{"compound": "KAg₂PS₄", "space_group": "I4̄2m, tetragonal", "system": "P = 4 GPa", "method": "PBEsol+D3", "direction-averaged hole mass mh (harmonic mean) [m_e]": 0.372}
{"compound": "Se (selenium)", "space_group": "P3₁21, trigonal", "system": "under biaxial strain of +1.5% in the (0001) plane", "observed": "unstrained Se (P3121): band gap 1.74 eV", "method": "PBE+D3(BJ)", "calculated VBM–CBM gap [eV]": 0.6}
{"compound": "CdSc₂O₄", "space_group": "Fd3̄m, cubic", "method": "PBEsol", "bulk modulus [GPa]": 153}
{"compound": "Cd₃S₂Te", "space_group": "P3m1, trigonal", "system": "under biaxial strain of -3% in the (0001) plane", "method": "PBE", "V/N [Å³ per atom]": 28}